[MACE-MPA-0+D3(BJ) (machine-learned potential)] Sr3HfGeO7 (I4mm): elastic constant C44 = 74.08 GPa, Poisson's ratio (Hill average) = 0.251, longitudinal speed of sound in a polycrystal = 6.300 km/s, transverse speed of sound in a polycrystal = 3.632 km/s, elastic Debye temperature = 502.8 K
[PET-OMAD-S (machine-learned potential)] rhombohedral Sn3CdS4 (R-3m): elastic constant C44 = 32.99 GPa, Poisson's ratio (Hill average) = 0.339, longitudinal speed of sound in a polycrystal = 4.115 km/s, transverse speed of sound in a polycrystal = 2.033 km/s, elastic Debye temperature = 240.2 K
[PET-OMat-S (machine-learned potential)] InAl3SbAs3 (P3m1), on the lattice of GaAl3SbAs3: elastic constant C44 = 23.74 GPa, Poisson's ratio (Hill average) = 0.320, longitudinal speed of sound in a polycrystal = 4.954 km/s, transverse speed of sound in a polycrystal = 2.550 km/s, elastic Debye temperature = 289.8 K
[SevenNet-l3i5 (machine-learned potential)] tetragonal AuNi2Mn2 (P4/mbm) (remark: doubtful: it relaxed to a cell whose proportions differ from the given one's by over 8%): elastic constant C44 = 35.13 GPa, Poisson's ratio (Hill average) = 0.360, longitudinal speed of sound in a polycrystal = 3.550 km/s, transverse speed of sound in a polycrystal = 1.660 km/s, elastic Debye temperature = 233.2 K
[MACE-MPA-0 (machine-learned potential)] tetragonal Ni9Pd2Co (P4/mmm): elastic constant C44 = 125.7 GPa, Poisson's ratio (Hill average) = 0.301, longitudinal speed of sound in a polycrystal = 5.889 km/s, transverse speed of sound in a polycrystal = 3.141 km/s, elastic Debye temperature = 459.5 K
[PET-OMat-S+D3(BJ) (machine-learned potential)] trigonal KGeBiI6 (P312): elastic constant C44 = 4.79 GPa, Poisson's ratio (Hill average) = 0.370, longitudinal speed of sound in a polycrystal = 2.018 km/s, transverse speed of sound in a polycrystal = 0.915 km/s, elastic Debye temperature = 87.73 K
[LC-ωPBE] tetragonal CrSrLi2O4 (I-42m): elastic constant C44 = 39.87 GPa, largest spin moment on one atom = 1.626 μB, Poisson's ratio (Hill average) = 0.289, longitudinal speed of sound in a polycrystal = 6.242 km/s, transverse speed of sound in a polycrystal = 3.400 km/s, elastic Debye temperature = 497.6 K
[MACE-MPA-0 (machine-learned potential)] trigonal SnCd2Se3 (P-3m1): elastic constant C44 = 23.93 GPa, Poisson's ratio (Hill average) = 0.326, longitudinal speed of sound in a polycrystal = 3.550 km/s, transverse speed of sound in a polycrystal = 1.805 km/s, elastic Debye temperature = 205.9 K
[MACE-MPA-0 (machine-learned potential)] hexagonal BeRbP (P63/mmc): elastic constant C44 = 15.31 GPa, Poisson's ratio (Hill average) = 0.220, longitudinal speed of sound in a polycrystal = 5.271 km/s, transverse speed of sound in a polycrystal = 3.159 km/s, elastic Debye temperature = 367.9 K
[PET-MAD-S 1.6 (machine-learned potential)] rhombohedral Hg2Mg2S3Te (R3m): elastic constant C44 = 12.92 GPa, Poisson's ratio (Hill average) = 0.356, longitudinal speed of sound in a polycrystal = 3.654 km/s, transverse speed of sound in a polycrystal = 1.725 km/s, elastic Debye temperature = 192.9 K
[PET-OMat-S (machine-learned potential)] Co6TaSi4 (P-6m2): elastic constant C44 = 128.1 GPa, Poisson's ratio (Hill average) = 0.284, longitudinal speed of sound in a polycrystal = 6.583 km/s, transverse speed of sound in a polycrystal = 3.615 km/s, elastic Debye temperature = 529.0 K
[r2SCAN] tetragonal VNbN (P4/nmm): elastic constant C44 = 124.5 GPa, Poisson's ratio (Hill average) = 0.266, longitudinal speed of sound in a polycrystal = 8.030 km/s, transverse speed of sound in a polycrystal = 4.537 km/s, elastic Debye temperature = 662.9 K
[PET-OMAD-S (machine-learned potential)] rhombohedral BeHgS2 (R3m): elastic constant C44 = 34.10 GPa, Poisson's ratio (Hill average) = 0.310, longitudinal speed of sound in a polycrystal = 4.296 km/s, transverse speed of sound in a polycrystal = 2.254 km/s, elastic Debye temperature = 280.6 K
[PET-OMat-S (machine-learned potential)] tetragonal Ag4RuSc5 (P4/mmm): elastic constant C44 = 43.94 GPa, Poisson's ratio (Hill average) = 0.327, longitudinal speed of sound in a polycrystal = 4.548 km/s, transverse speed of sound in a polycrystal = 2.308 km/s, elastic Debye temperature = 286.1 K
[MACE-MPA-0 (machine-learned potential)] Co7Ag (P-6m2): elastic constant C44 = 55.76 GPa, Poisson's ratio (Hill average) = 0.324, longitudinal speed of sound in a polycrystal = 5.435 km/s, transverse speed of sound in a polycrystal = 2.773 km/s, elastic Debye temperature = 406.1 K
[PET-OMat-S (machine-learned potential)] rhombohedral Sn6AgNi (R-3): elastic constant C44 = 15.25 GPa, Poisson's ratio (Hill average) = 0.400, longitudinal speed of sound in a polycrystal = 3.013 km/s, transverse speed of sound in a polycrystal = 1.230 km/s, elastic Debye temperature = 142.3 K
[MACE-MPA-0 (machine-learned potential)] tetragonal NiSc2Li (P4/mmm): elastic constant C44 = 27.22 GPa, Poisson's ratio (Hill average) = 0.289, longitudinal speed of sound in a polycrystal = 3.982 km/s, transverse speed of sound in a polycrystal = 2.170 km/s, elastic Debye temperature = 270.1 K
[rev-vdW-DF2] trigonal Ga2Mg2Te2Se3 (P-3m1): elastic constant C44 = 11.85 GPa, Poisson's ratio (Hill average) = 0.298
[MACE-MPA-0 (machine-learned potential)] tetragonal ZnRu3Ta8 (P4/mmm): elastic constant C44 = 87.92 GPa, Poisson's ratio (Hill average) = 0.380
[SevenNet-0 (machine-learned potential)] rhombohedral cesium hexafluorouranate(V) (R-3): elastic constant C44 = 6.83 GPa, Poisson's ratio (Hill average) = 0.253, longitudinal speed of sound in a polycrystal = 2.528 km/s, transverse speed of sound in a polycrystal = 1.454 km/s, elastic Debye temperature = 174.5 K
[PET-OMAD-S (machine-learned potential)] hexagonal niobium monoselenide (P63/mmc), on the lattice of NbS: elastic constant C44 = 284.7 GPa, Poisson's ratio (Hill average) = 0.318, longitudinal speed of sound in a polycrystal = 6.742 km/s, transverse speed of sound in a polycrystal = 3.480 km/s, elastic Debye temperature = 468.9 K
[SevenNet-l3i5 (machine-learned potential)] Pb2CdSnSe4 (R-3m): elastic constant C44 = 26.97 GPa, Poisson's ratio (Hill average) = 0.331, longitudinal speed of sound in a polycrystal = 3.293 km/s, transverse speed of sound in a polycrystal = 1.655 km/s, elastic Debye temperature = 182.5 K
[rev-vdW-DF2] trigonal PoPBr (P3m1): elastic constant C44 = 31.08 GPa, Poisson's ratio (Hill average) = 0.280, longitudinal speed of sound in a polycrystal = 3.525 km/s, transverse speed of sound in a polycrystal = 1.949 km/s, elastic Debye temperature = 214.7 K
[PET-OMat-S (machine-learned potential)] Fe2IrB3 (R32): elastic constant C44 = 185.8 GPa, Poisson's ratio (Hill average) = 0.284, longitudinal speed of sound in a polycrystal = 6.805 km/s, transverse speed of sound in a polycrystal = 3.737 km/s, elastic Debye temperature = 594.5 K
[PET-MAD-S 1.6 (machine-learned potential)] rhombohedral BeMg5SSe5 (R3): elastic constant C44 = 18.11 GPa, Poisson's ratio (Hill average) = 0.325, longitudinal speed of sound in a polycrystal = 4.975 km/s, transverse speed of sound in a polycrystal = 2.532 km/s, elastic Debye temperature = 292.6 K
[MACE-MPA-0 (machine-learned potential)] tetragonal FeTa5 (P4/mmm): elastic constant C44 = 56.16 GPa, Poisson's ratio (Hill average) = 0.389, longitudinal speed of sound in a polycrystal = 4.373 km/s, transverse speed of sound in a polycrystal = 1.867 km/s, elastic Debye temperature = 244.2 K
[PET-MAD-S 1.6 (machine-learned potential)] rhombohedral Cu4CaP2 (R-3m): elastic constant C44 = 26.75 GPa, Poisson's ratio (Hill average) = 0.351, longitudinal speed of sound in a polycrystal = 4.827 km/s, transverse speed of sound in a polycrystal = 2.311 km/s, elastic Debye temperature = 315.7 K
[PET-OMAD-S (machine-learned potential)] tetragonal ordered TiIn0.5Ga0.5 (P4/mmm): elastic constant C44 = 84.12 GPa, Poisson's ratio (Hill average) = 0.293, longitudinal speed of sound in a polycrystal = 5.068 km/s, transverse speed of sound in a polycrystal = 2.743 km/s, elastic Debye temperature = 356.0 K
[PET-OMat-S (machine-learned potential)] trigonal AlY3Mg2 (P-3m1): elastic constant C44 = 26.27 GPa, Poisson's ratio (Hill average) = 0.232, longitudinal speed of sound in a polycrystal = 4.870 km/s, transverse speed of sound in a polycrystal = 2.875 km/s, elastic Debye temperature = 320.8 K
[MACE-MPA-0 (machine-learned potential)] RhCo2Pt2Al5 (P4/mmm): elastic constant C44 = 90.52 GPa, Poisson's ratio (Hill average) = 0.338, longitudinal speed of sound in a polycrystal = 5.632 km/s, transverse speed of sound in a polycrystal = 2.789 km/s, elastic Debye temperature = 394.7 K
[SevenNet-0 (machine-learned potential)] trigonal Mg7CdS5Se3 (P3m1): elastic constant C44 = 15.16 GPa, Poisson's ratio (Hill average) = 0.339, longitudinal speed of sound in a polycrystal = 5.109 km/s, transverse speed of sound in a polycrystal = 2.523 km/s, elastic Debye temperature = 288.6 K
[PBEsol] tetragonal ordered InAs0.25Sb0.75 (I-42m): elastic constant C44 = 29.42 GPa, Poisson's ratio (Hill average) = 0.295, Vickers hardness (empirical estimate) = 3.365 GPa, longitudinal speed of sound in a polycrystal = 3.658 km/s, transverse speed of sound in a polycrystal = 1.973 km/s, elastic Debye temperature = 205.2 K